{"compound": "a-InGaZnO₄ at a low density of 5.53 g/cm³", "system": "In atom (bonded to 6 O at 2.08 to 2.55 Å), defect-free, quenched sample 1", "method": "HSE06 on r2SCAN geometries", "remark": "such values missed their lab check, which had only other elements; a learned potential made the glass", "¹¹⁵In quadrupolar coupling constant C_Q [MHz]": -235}